## NaCd$_2$ (Fd-3m, no. 227)
GGA-PBE results
volume: 25.7 Å³ per atom

## Co$_5$Ni$_3$SiGe$_3$ (P3m1, no. 156), at 4 GPa
GGA-PBEsol results
lattice constant a: 3.909 Å
lattice constant c: 9.839 Å
density: 9.140 g/cm³
mean distance to the nearest neighbour: 2.316 Å
shortest distance from Si to its first shell of neighbours: 2.262 Å
longest distance from Si to its first shell of neighbours: 2.585 Å

## chromium(II) iodide (CrI$_2$), free-standing 2D crystal
WC results
largest spin moment on one atom: 3.686 μB

## MoSeTe (P-6m2)
LDA results
remark: doubtful
hole mass (harmonic mean over directions): 0.927 m_e

## Ga3P2Sb (P3m1)
GGA-PBE results
remark: doubtful: it includes the strain energy of another functional's geometry
energy of formation: -0.25 eV per atom

## M'-yttrium tantalate (P2/c, no. 13), +3% biaxial strain in the (100) plane, other dimensions held
LDA results
hole mass (harmonic mean over directions): 1.868 m_e
energy relative to the unstrained cell: 23.51 meV/atom
mean in-plane stress, positive in tension: 9.887 GPa

## L12 FeNi3 (Pm-3m)
optB88-vdW results
density of states within about 0.2 eV of the Fermi level: 0.758 states/eV per atom
mean Fermi velocity: 2.885 10⁵ m/s
spin polarisation near the Fermi level: -59.86 %
largest spin moment on one atom: 2.901 μB
experiment: ordered moment 2.97 μB (Cu3Au type (L1_2), for Fe, 298 K, neutron diffraction and magnetization)

## SnO, sheet, +3% uniaxial strain along a shortest lattice vector, other dimensions held
GGA-PBEsol results
ionization potential: 5.43 eV

## Ba$_2$ZrTiO$_6$ (Fm-3m, no. 225)
GGA-PBE results
computed smallest direct gap: 2.252 eV

## Mg$_2$TiSiO$_6$ (Cm, no. 8)
SevenNet-l3i5 (machine-learned potential) results
energy of formation: -2.80 eV per atom

## Hg$_{11}$Ga$_4$P$_4$Cl$_{16}$ (C2/m, no. 12), -2% uniaxial strain along [001]
PET-OMAD-S (machine-learned potential) results
energy relative to the unstrained cell: 0.881 meV/atom
uniaxial stress, positive in tension: -0.452 GPa

## Al3NP2 (P3m1)
revPBE results
elastic constant C44: 44.75 GPa
Poisson's ratio (Hill average): 0.274
Vickers hardness (empirical estimate): 7.409 GPa
longitudinal speed of sound in a polycrystal: 7.972 km/s
transverse speed of sound in a polycrystal: 4.446 km/s
elastic Debye temperature: 567.7 K

## barium calcium tungstate (Ba$_2$CaWO$_6$) (I4/m, no. 87), -3% biaxial strain in the (110) plane
PET-OMAD-S (machine-learned potential) results
energy relative to the unstrained cell: 23.15 meV/atom
mean in-plane stress, positive in tension: -9.024 GPa

## PbCdS$_2$ (R3m, no. 160)
r²SCAN results
remark: doubtful: it includes the strain energy of another functional's geometry
energy of formation: -0.61 eV per atom

## Sn$_2$Ge$_3$SSe$_4$ (Cm, no. 8)
PET-OMat-S (machine-learned potential) results
energy of formation: -0.29 eV per atom

## SnGeSeTe (Pmn2$_1$, no. 31)
rev-vdW-DF2 results
lattice constant a: 4.195 Å
lattice constant b: 11.71 Å
lattice constant c: 4.493 Å
density: 5.989 g/cm³
mean distance to the nearest neighbour: 2.768 Å

## cesium lithium chromate (CsLiCrO$_4$) (F-43m, no. 216)
PBE+U results
volume: 19.9 Å³ per atom

## GeBiSbTe4 (R3m), -1% biaxial strain in the (0001) plane
rev-vdW-DF2 results
lattice constant a: 4.271 Å
lattice constant c: 42.02 Å
density: 6.856 g/cm³
mean distance to the nearest neighbour: 3.000 Å
shortest distance from Sb to its first shell of neighbours: 3.024 Å
longest distance from Sb to its first shell of neighbours: 3.156 Å

## CdZn$_2$S$_3$ (R3, no. 146), -2% biaxial strain in the (0001) plane
GGA-PBE results
strain normal to the (0001) plane: 1.371 %

## SnAs$_2$O$_7$ (P2$_1$/c, no. 14)
mBJ results
computed smallest direct gap: 4.176 eV

## anduoite (ruthenium diarsenide)
r²SCAN results
energy of formation: -0.46 eV per atom

## Ni4PtGe3 (Pm)
PET-OMat-S (machine-learned potential) results
volume: 13.3 Å³ per atom

## ScTiAl$_2$O$_6$ (R3, no. 146)
GGA-PBEsol results
net moment: 0.10 μB per atom

## TiSi$_2$O$_6$ (C222, no. 21)
RPBE results
computed band gap: 4.33 eV

## Y$_2$Al$_2$GeSi (C2/m, no. 12), +3% biaxial strain in the (100) plane, other dimensions held
GGA-PBE results
density of states within about 0.4 eV of the Fermi level: 0.322 states/eV per atom
energy relative to the unstrained cell: 22.11 meV/atom
mean in-plane stress, positive in tension: 5.432 GPa

## zinc-blende InP (F-43m)
revPBE results
mean electron mass: 0.04 electron masses
experiment: electron mass 0.077 m_e (zincblende, 300 K)

## ferrous chloride (FeCl$_2$) (R-3m, no. 166)
rev-vdW-DF2 results
density of states within about 0.2 eV of the Fermi level: 0.808 states/eV per atom
mean Fermi velocity: 1.497 10⁵ m/s
spin polarisation near the Fermi level: -100 %
largest spin moment on one atom: 3.498 μB
experiment: ordered moment 4.4 μB (hexagonal, for Fe, neutron diffraction)

## Ba$_2$NbTiO$_6$ (P4/mmm, no. 123), -2% biaxial strain in the (110) plane
GGA-PBEsol results
density of states within about 0.2 eV of the Fermi level: 0.194 states/eV per atom
energy relative to the unstrained cell: 12.55 meV/atom
mean in-plane stress, positive in tension: -7.696 GPa

## VAsCl (Amm2, no. 38), -4.5% biaxial strain in the (100) plane
r2SCAN+rVV10 results
net moment: 0.05 μB per atom

## Tl2Cu2Cl3Br3 (Cm)
PET-OMat-S (machine-learned potential) results
energy of formation: -0.75 eV per atom

## Sr$_2$BiTaO$_6$ (Pmm2, no. 25)
r2SCAN+rVV10 results
computed band gap: 1.99 eV

## MgZnO$_2$ (P3m1, no. 156), at 5 GPa
MACE-MPA-0 (machine-learned potential) results
volume: 11.8 Å³ per atom